| Compound | Symmetry | System | Method | Remark | Result | experimental value |
|---|---|---|---|---|---|---|
| HfNb$_{2}$CN$_{2}$ | #107 | - | HSE | - | E$_{f}$ -1.2 eV atom⁻¹ | - |
| HfZrTi$_{2}$S$_{8}$ | #156 | uniaxial [11$\bar{2}$0] strain of -1% | HISS | - | theoretical smallest direct gap 1.626 eV | - |
| Ca$_{2}$Zn$_{3}$Se$_{5}$ | #160 | - | LMBJ | - | theoretical smallest direct gap 2.772 eV | - |
| TiTa$_{2}$CN$_{2}$ | #156 | - | HSE | - | electronic density of states near the Fermi level (within about 0.2 eV) 0.292 states/eV per atom; spin polarisation near the Fermi level 53.68 %; highest spin magnetic moment among all atomic sites 0.422 Bohr magnetons | - |
| CsRb4F5 | C2/m | - | r²SCAN | - | mean separation ⟨d⟩ between rubidium and its 6 closest neighbors 2.835 Å | - |
| ScZrP$_{2}$ | #123 | - | SevenNet-0 (machine-learned potential) | - | C44 31.83 GPa; ν$_{H}$ 0.315; polycrystalline longitudinal sound velocity 6.575 km s⁻¹; isotropic aggregate V$_{S}$ 3.415 km s⁻¹; Debye temperature derived from elastic moduli 429.2 K | - |
| Ga$_{4}$As$_{3}$P | #215 | - | r2SCAN+D3(BJ) | - | ΔE$_{mix}$ vs. F$\bar{4}$3m GaP and F$\bar{4}$3m GaAs 5.035 meV per atom | - |
| YCu3AgZn2 | Fmm2 | - | GAM | - | E$_{f}$ -0.1 eV atom⁻¹ | - |
| Ru2CuAl | P4mm | - | GGA-PBEsol | - | E$_{f}$ -0.2 eV atom⁻¹ | - |
| SrMg$_{5}$ | #191 | - | rev-vdW-DF2 | - | electronic density of states near the Fermi level (within about 0.2 eV) 0.446 states/eV per atom | - |
| Pb$_{2}$CdSnTe$_{4}$ | #99 | -2.4% biaxial (110) strain at constant perpendicular cell length | HSE | - | theoretical VBM–CBM gap 0.0 eV | - |
| Y3Au2In | P4/mmm | +2% biaxial strain in the (100) plane | r²SCAN | - | theoretical VBM–CBM gap 0.0 eV | - |
| CaPtBr6 | R-3 | - | GGA-PBEsol | - | E$_{f}$ -1.0 eV atom⁻¹ | - |
| beta-LiAl | - | (110)-plane biaxial strain: +0.75% | HSE | doubtful: the k-mesh, or the interpolation on it, may be too coarse | electronic density of states near the Fermi level (within about 0.2 eV) 0.125 states/eV per atom | - |
| RuAu$_{3}$ | #221 | - | LDA | - | E$_{f}$ 0.4 eV atom⁻¹ | - |
| Zr$_{3}$TiPb$_{2}$O$_{4}$ | #38 | - | GGA-PBEsol | doubtful | bulk modulus 107 GPa | - |
| K$_{2}$CuIrH$_{6}$ | #164 | - | MACE-MPA-0+D3(BJ) (machine-learned potential) | - | bulk modulus 32 GPa | - |
| In$_{3}$GaPSb$_{3}$ | #6 | - | r²SCAN | - | E$_{f}$ -0.2 eV atom⁻¹ | - |
| CdBi3N | Pm-3m | - | MACE-MPA-0 (machine-learned potential) | without LO-TO splitting | maximum zone-center phonon frequency (no LO-TO splitting) 70 1/cm | - |
| AlB2-type CrB$_{2}$ | - | under +2.25% shear between [1$\bar{1}$00] and [11$\bar{2}$0] | MACE-MPA-0 (machine-learned potential) | - | strain energy 2.693 meV per atom; shearing stress 5.110 GPa | - |
| KRbLi$_{2}$ZrTe$_{4}$ | #3 | - | GGA-PBEsol | - | E$_{f}$ -1.0 eV atom⁻¹ | - |
| Mg$_{2}$Ge | #189 | - | HSE | - | electronic density of states near the Fermi level (within about 0.2 eV) 0.171 states/eV per atom | - |
| RbLiTiF$_{6}$ | #149 | - | r²SCAN | - | lattice parameter a 5.218 Å; c-axis lattice parameter 6.059 Å; theoretical density 2.955 g/cm^3; mean nearest-neighbour (NN) spacing 1.994 Å | - |
| ZnSe | #136 | - | HSE | - | theoretical density 4.918 g/cm^3; mean nearest-neighbour (NN) spacing 2.445 Å; lattice parameter a 6.939 Å; c-axis lattice parameter 4.049 Å; mean separation ⟨d⟩ between zinc and its 4 closest neighbors 2.473 Å | ZnSe (F-43m): density 5.27 g/cm³ (300 K) |
| SnSiO$_{4}$ | #65 | - | HSE | - | theoretical smallest direct gap 4.107 eV | - |
| Zr$_{2}$PbAsTe$_{2}$ | #115 | - | vdW-DF-cx | doubtful: it includes the strain energy of another functional's geometry | E$_{f}$ -0.7 eV atom⁻¹ | - |
| PbP$_{2}$Te$_{4}$ | #166 | - | LAK | - | theoretical smallest direct gap 0.636 eV | - |
| MoGeSi | Fdd2 | - | PBEsol+SOC | - | electronic density of states near the Fermi level (within about 0.2 eV) 0.272 states/eV per atom | - |
| Hf$_{2}$PdAl$_{3}$ | #166 | - | SCAN | - | average volume per atom 17 A^3/atom | - |
| rock-salt PbSe | #225 | under +4.5% shear between [110] and [001] | MACE-MPA-0 (machine-learned potential) | - | strain energy 2.735 meV per atom; shearing stress 0.644 GPa | - |
| c-Zr$_{3}$N$_{4}$ | - | +2% biaxial (001) strain at constant perpendicular cell length | r2SCAN+SOC | - | strain energy 10.93 meV per atom; average in-plane normal stress (+ tensile, − compressive) 7.221 GPa | - |
| thortveitite-type Sc$_{2}$Ge$_{2}$O$_{7}$ | - | - | GGA-PBEsol | - | Debye temperature derived from elastic moduli 522.4 K | - |